Calculated properties

Compound & Symmetry & observed & Method & ΔH$_f$ [eV per atom] \\
\hline
ferruccite (NaBF4) & Cmcm & formation enthalpy -1844.7 kJ/mol (298 K) & rVV10 & -3.03 \\